rutile-type RuO$_2$, under an applied pressure of 3 GPa by DFT-PBE → (ρλ)_c 11.56 10⁻¹⁶ Ω m²
SrPd2As2 (space group I4/mmm) by DFT-PBEsol → (ρλ)_c 11.06 10⁻¹⁶ Ω m²
HfNbMo$_2$C$_2$ (space group P3m1, No. 156) by DFT-PBEsol → (ρλ)_c 29.39 10⁻¹⁶ Ω m²
LaFe$_2$Si$_2$ (space group I4/mmm, No. 139) by DFT-PBE → (ρλ)_c 9.157 10⁻¹⁶ Ω m²
delta-Al$_3$Ni$_2$ by DFT-PBE → (ρλ)_c 18.02 10⁻¹⁶ Ω m²
rutile RhO$_2$, in the RuO$_2$ lattice by DFT-PBEsol → (ρλ)_c 11.70 10⁻¹⁶ Ω m²
TiTaNbC$_3$ (space group I4mm, No. 107) by DFT-PBEsol → (ρλ)_c 8.527 10⁻¹⁶ Ω m²
LaAl$_2$Zn$_2$ (space group P$\bar{3}$m1, No. 164) by DFT-PBE → (ρλ)_c 11.29 10⁻¹⁶ Ω m²
PtNi$_2$CuAl$_2$ (space group P4mm, No. 99) by DFT-PBE → (ρλ)_c 13.05 10⁻¹⁶ Ω m²
SrCu$_2$Ge$_2$ (space group I4/mmm, No. 139) by DFT-PBEsol → (ρλ)_c 10.09 10⁻¹⁶ Ω m²
YAu2P2 (space group I4/mmm) by DFT-PBE → (ρλ)_c 6.673 10⁻¹⁶ Ω m²
1T-NbTe2 (space group P-3m1) by PBE+D3(BJ) → (ρλ)_c 27.83 10⁻¹⁶ Ω m²
W$_3$Ti$_2$ (space group I4/mmm, No. 139) by DFT-PBEsol → (ρλ)_c 12.11 10⁻¹⁶ Ω m²
Ru$_2$Ni (space group P$\bar{6}$2m, No. 189) by DFT-PBEsol → (ρλ)_c 5.457 10⁻¹⁶ Ω m²
CuAl$_2$ (space group P$\bar{3}$m1, No. 164), in the NiAl$_2$ lattice by DFT-PBEsol → (ρλ)_c 13.30 10⁻¹⁶ Ω m²
Hf$_2$TaC$_3$ (space group P$\bar{3}$m1, No. 164) by DFT-PBEsol → (ρλ)_c 13.75 10⁻¹⁶ Ω m²